Simulation summary

crystal  symmetry  theory  modulus of elasticity in shear [GPa]  modulus of elasticity in tension [GPa]  lateral contraction ratio ν  D_calc [g/cm³]  K [GPa]  universal anisotropy
DyGeIr  Pnma  r2SCAN meta-GGA  70.3  182  0.29  12.8  147  0.36
Mg3S2Se  Immm  r2SCAN meta-GGA  53.1  129  0.21  3.22  74.5  0.02
FeH4KO14P4  P-1  r2SCAN+U+rVV10  25.5  63.4  0.24  2.76  36.8  2.5
holmium hydride oxide  F-43m  r2SCAN meta-GGA  84.6  212  0.25  8.44  142  0.02
Nb6GaSn  Amm2  r2SCAN meta-GGA  68.1  180  0.32  8.60  168  0.58
B4Mo3O12Sr  P1  r2SCAN+U  52.7  143  0.35  4.53  149  2.7
Fe2CoAlC  P4/mmm  r2SCAN meta-GGA  91.2  232  0.27  6.43  171  0.57
Mg2Zn  P-62m  r2SCAN meta-GGA  32.5  80.4  0.24  3.31  50.1  0.23